Calculations on Y2ZnSi2 in C2/m with r²SCAN yield a mean interband ε2 from 800 to 2500 nm of 23. Calculations on CaMgPd2In4 in No. 38 with r²SCAN yield a mean Bader charge (Ca) of 1.38 e, a mean Bader charge (Mg) of 1.51 e, a mean Bader charge (Pd) of -1.29 e and a mean Bader charge (In) of -0.08 e. Calculations on RbCdMnCl5 in No. 15 with r2SCAN+U+rVV10 yield a field gradient Vzz (Rb) of 4.05 ×10²¹ V/m², a field gradient's asymmetry (Rb) of 0.34, a quadrupole coupling size (Rb) of 13.1 MHz, a highest NQR line (Rb) of 6.66 MHz, a field gradient Vzz (Cd) of -8.50 ×10²¹ V/m² and a field gradient's asymmetry (Cd) of 0.36. With r2SCAN+U, we obtain for ZnMnSiO4 in No. 63 a largest spin moment within a sphere of 4.27 μB, a mean spin splitting in the top 1 eV of filled states of 0.006 eV, a mean spin splitting in the bottom 1 eV of empty states of 0.001 eV and a best other order less best altermagnet of 0.3 meV per magnetic atom. Calculations on Rh2Pt2Zn in No. 12 with r²SCAN yield a plasma frequency of 3.57 eV, a rms Fermi velocity of 2.88 ×10⁵ m/s, a resistivity times mean free path of 11.7 ×10⁻¹⁶ Ω m², a lowest plasma frequency of 3.11 eV, a highest plasma frequency of 4.13 eV and a resistivity times mean free path along best axis of 8.89 ×10⁻¹⁶ Ω m². With r²SCAN, we obtain for GeRuS in No. 31 a bulk modulus of 153 GPa. Calculations on Cu5Ge2Se7 in C2 with r²SCAN yield a shear modulus of 28.1 GPa, a Young's modulus of 74.5 GPa, a Poisson ratio of 0.32, a density of 5.67 g/cm³, a hydrostatic bulk modulus of 70.3 GPa and a universal anisotropy index of 0.81. Calculations on LuInBr6 in No. 5 with r2SCAN+rVV10 yield an electrons per atom (filled shells, Lu 5d) of 1.7, an electrons per atom (filled shells, Lu 4f) of 14, a band centre from the valence band top (filled shells, Lu 4f) of -3.43 eV, an electrons per atom (filled shells, In 5s) of 0.9, a band centre from the valence band top (filled shells, In 5s) of -5.56 eV and an electrons per atom (filled shells, In 5p) of 1.5. With r2SCAN+U, we obtain for La2NiRuO6 in R-3 a field gradient Vzz (O) of 6.74 ×10²¹ V/m², a field gradient's asymmetry (O) of 0.19, a quadrupole coupling size (O) of 4.17 MHz and a highest NQR line (O) of 1.24 MHz. Calculations on VPdAu2 in No. 11 with r²SCAN yield a states at the Fermi level of 0.50 per eV per atom. With r²SCAN, we obtain for TaVCo2Ge2 in No. 6 a distance to the next valence band of 0.00 eV. With r²SCAN, we obtain for Ca9In3N2 in No. 164 an electrons outside the atoms per formula unit of 0.47.